DFT results

According to HISS, the IrNi2Sb6 (11-20) surface in P-31m (13.3 Å thick film) has a calculated band-gap energy of 0.00 eV.
According to HSE06 hybrid DFT, Ni2AuIn2 in P3m1 has a DOS within ~0.4 eV of E_F of 0.390 states/eV per atom.
At the r2SCAN meta-GGA level, a neutral Mg-on-Ni antisite in Mg5Ni in P-62m (36-atom cell) shows a mean radial displacement of the defect's first coordination shell (positive outward) of 0.102 angstrom and a greatest distance moved by any host atom of 0.138 angstrom.
According to DFT (PBEsol), IrInO4 in P2/c (remark: without LO-TO splitting) has a top zone-centre optical mode of 735 cm⁻¹.
According to HSE06 hybrid DFT, a neutral Ba vacancy in Ba2AuO2Cl in R-3m (42-atom cell) has a calculated width of the largest electronic gap close to E_F of 2.874 eV, a calculated ε(lowest unoccupied) − ε(highest occupied) of 0.135 eV, a net spin magnetisation per cell of 2 Bohr magnetons and a largest local spin magnetic moment μ_spin of 0.341 Bohr magnetons.
At the PET-OMat-S (machine-learned potential) level, Ni3Pd3C2 in C2 shows a shear sound speed (polycrystalline) of 2.332 km/s and a Debye temperature from elastic constants of 345.4 K.
According to DFT (PBEsol), Hf4Ti3C3N4 in R3m has a c33 of 491.8 GPa, a c44 of 203.1 GPa and a polycrystalline Poisson's ratio ν (Hill average) of 0.212.
At the MACE-MPA-0 (machine-learned potential) level, Ti4Ga2Sn3Ge3 in Cm shows a V/N of 17.8 Å³/atom.
At the r2SCAN meta-GGA level, a neutral Ti vacancy defect in TiNb2Al2 in P4/mbm (30-atom simulation cell, with respect to the elemental phases) shows a formation enthalpy of 4.04 eV.
At the revPBE0 level, substitutional Ru on the Fe site in MgFe2O4 in P2/m (1 of 8 replaced) (remark: doubtful) shows a calculated width of the largest electronic gap close to E_F of 2.751 eV and a calculated ε(lowest unoccupied) − ε(highest occupied) of 2.751 eV.
According to BEEF-vdW, substitutional B on the C site (site 1 of 3) in Ti4MoC5 in R-3m (1 of 20 replaced) has a DOS within ~0.4 eV of E_F of 0.280 states/eV per atom.
According to HSE06 hybrid DFT, substitutional Li on the Ag site (13-fold site) in Pd2Ag7 in P-62m (1 of 21 replaced) has an energy of substitution of -0.62 eV.